r2SCAN predicts that the (001) surface of W$_{8}$Pr$_{4}$Si$_{8}$C$_{3}$ in P4/mmm, #123 has a surface energy of 1.60 J/m².
PBEsol, with HSE06's band energies predicts that Ag$_{3}$YTe$_{3}$ in R$\bar{3}$, #148 (remark: not converged) has an electron mobility along c, where the crystal is tetragonal, trigonal or hexagonal of 310 cm²/(V s).
r2SCAN+rVV10 gives SnPt$_{2}$Sb$_{2}$Te in P2$_{1}$, #4 (temperature: 300) (remark: without scattering by electrons) a lattice thermal conductivity in its best direction at 300 K by the Boltzmann equation in r2SCAN of 12.71 W/(m K), a mean lattice thermal conductivity with one isotope of each element at 300 K by the Boltzmann equation in r2SCAN of 12.63 W/(m K), a lattice thermal conductivity along a at 300 K by the Boltzmann equation in r2SCAN of 12.35 W/(m K), a lattice thermal conductivity along b at 300 K by the Boltzmann equation in r2SCAN of 12.71 W/(m K) and a lattice thermal conductivity along c at 300 K by the Boltzmann equation in r2SCAN of 12.15 W/(m K).
Boltzmann equation in r2SCAN+rVV10 gives W$_{2}$TaTlSe$_{6}$ in P$\bar{6}$2m, #189 (temperature: 300) a mean lattice thermal conductivity in r2SCAN with dispersion forces at 300 K of 5.22 W/(m K), a lattice thermal conductivity in its worst direction at 300 K by the Boltzmann equation in r2SCAN of 0.68 W/(m K), a ratio of the best direction's lattice thermal conductivity to the worst's at 300 K by the Boltzmann equation in r2SCAN of 10.93, a mean width of the phonons, as a share of their frequency, at 300 K by the Boltzmann equation in r2SCAN of 0.70 % and a share of the lattice thermal conductivity that is tunnelling between modes at 300 K by the Boltzmann equation in r2SCAN of 1.45 %.
HSE06 predicts that Mg3In2GaAs3Se3 in P3m1 has a formation energy of -0.85 eV per atom.
r2SCAN+U predicts that V$_{6}$TiO$_{8}$ in I$\bar{4}$2m, #121 has a largest atomic moment of 2.17 μB, a magnetisation of 0.00 T and a lead of parallel spins over the best other order of -269 meV per magnetic atom.
PBEsol predicts that Os$_{2}$B in P6$_{3}$/mmc, #194 has a volume of 11.5 Å³ per atom.
r2SCAN gives ordered Hf$_{0.25}$Zr$_{0.75}$N in Pm$\bar{3}$m, #221 a bulk modulus of 269 GPa.